| crystal | case | functional | remark | calculated mean energy of the second-lowest minority-spin Tl p level in the gap (above the valence band edge) [eV] | calculated bottom of the second-lowest minority-spin Tl p level in the gap (above the valence band edge) [eV] | calculated top of the second-lowest minority-spin Tl p level in the gap (above the valence band edge) [eV] | filling of the second-lowest minority-spin Tl p level in the gap [%] | share on Tl of the second-lowest minority-spin Tl p level in the gap [%] |
|---|---|---|---|---|---|---|---|---|
| 4H-SiC (P63mc) at a substitutional Tl doping level of 7.6×10²⁰/cm³ (1.56% of C lattice sites) | charge-neutral periodic doping, hexagonal site bonded to 4 silicon atoms, cell fixed to the undoped r2SCAN lattice, dopant site symmetry 3m, no spin-orbit interaction | HSE06 on r2SCAN geometries | not checked against measurements; another form is close in energy, and other methods may prefer it | 2.25 | 2.19 | 2.33 | 20 | 31 |